gaseous CoCp(CO)⁺, quartet, cation of: carbonyl(cyclopentadienyl)cobalt | r2SCAN-D4//ωB97X-D3(BJ) (remark: the doublet is spin-contaminated, so the true gap may differ much; a ground state's spin is unsure) | electronic energy difference E(doublet) − E(quartet): -0.11 eV
Zr-Al compound ZrAl in #63, chlorine displaced off-center from the zirconium lattice site | r2SCAN meta-GGA (remark: not checked against measurements) | ΔE_f relative to the most stable Cl site (Zr-rich limit set by E_f = 0 for a native defect): 3.22 eV | ΔE_f relative to the most stable Cl site (Al-rich limit set by E_f = 0 for a native defect): 0.54 eV | relative formation energy of Cl (most stable site = 0) at chemical potentials midway between the two limits: 1.88 eV
C in #227, substitutional vanadium dopant, +1 charge state, V displaced from the lattice site on relaxation, without phonon–carrier scattering | HSE06 (partly with r2SCAN force constants) + T-matrix and Boltzmann transport (remark: the same calculation in r2SCAN missed its lab check on dopants that give free carriers; from a small supercell, whose images affect the defect strongly) | defect concentration at which κ_latt(300 K) is 10% below its defect-free value: 1.2e+18 cm⁻³ | defect concentration at which κ_latt(300 K) is 50% below its defect-free value: 1.9e+19 cm⁻³
non-crystalline In–Ga–Zn oxide with [In]:[Ga]:[Zn] = 10:1:1, O atom (bonded to 4 In; 2.80 Å from the defect) at an O vacancy holding one H (charge -1; as H on metal; the missing O was bonded to 4 In; nearest metals In at 2.2 Å, In at 2.2 Å, In at 2.2 Å, In at 2.3 Å and In at 3.6 Å) | r2SCAN meta-GGA (remark: not checked against measurements; a learned potential made the glass; it may ionize in a larger cell; metals trap two of the electrons, and in HSE06 such forms are almost never as stable as charge +1; without the cell's charged background, about 0.2 eV higher per unit of positive charge; with the core hole its sign may differ) | initial-state O 1s core-level shift (CLS) from the mean O binding energy in the defect-free film: -0.40 eV | initial-state ΔBE(O 1s) vs. the same atom without the defect: -0.07 eV